We ran DFT (r2SCAN) on a Zn atom (bonded to 5 O; to 4 O without the defect; 2.61 Å from the defect) at interstitial H (charge -1; as a hydroxyl; nearest metals Ga at 2.4 Å, Zn at 2.5 Å, Zn at 2.6 Å, In at 2.7 Å and In at 2.8 Å) in non-crystalline InGaZnO4 formed by cooling at 3 kelvin per picosecond (remark: not checked against measurements; a learned potential made the glass; metals trap two of the electrons, and in HSE06 such forms are almost never as stable as charge +1; includes a lasting rearrangement of the glass; without the cell's charged background, about 0.2 eV higher per unit of positive charge; with the core hole its sign may differ) and found that its initial-state Zn 1s core-level binding energy shift relative to the Zn average in the defect-free film is 0.01 eV and its ΔEB(Zn 1s, initial state) with respect to the same site in the defect-free cell is -0.37 eV.